r2SCAN+rVV10 run on SnPb2O4 (space group P1), +1.5% biaxial strain in the (001) plane finished: longest distance from Pb to its first shell of neighbours = 2.263 Å, strain normal to the (001) plane = -1.265 %
r2SCAN run on ZnPbSn2P3Sb (space group #1), biaxially strained by +0.5% in the (100) plane finished: longest distance from Pb to its first shell of neighbours = 2.980 Å, strain normal to the (100) plane = -0.708 %
r2SCAN+rVV10 run on PbO (space group Pnma) (remark: doubtful) finished: longest distance from Pb to its first shell of neighbours = 2.354 Å
HSE06 run on lead chloride PbCl2 (space group #11), biaxially strained by +0.5% in the (100) plane finished: longest distance from Pb to its first shell of neighbours = 3.111 Å, strain normal to the (100) plane = -0.492 %
HSE06 run on Pb3Sn3SeS5 (space group Cm), +0.75% biaxial strain in the (100) plane finished: longest distance from Pb to its first shell of neighbours = 2.792 Å, strain normal to the (100) plane = -0.472 %
r2SCAN+rVV10 run on Pb3CdSSe3 (space group Imm2), +1% biaxial strain in the (001) plane finished: longest distance from Pb to its first shell of neighbours = 3.064 Å, strain normal to the (001) plane = -0.508 %
r2SCAN run on Pb3CdSe4 (space group C2/m), -0.75% biaxial strain in the (010) plane finished: longest distance from Pb to its first shell of neighbours = 3.173 Å, strain normal to the (010) plane = 0.710 %
r2SCAN run on Ag2CdPbS2Se2 (space group #42) finished: longest distance from Pb to its first shell of neighbours = 2.661 Å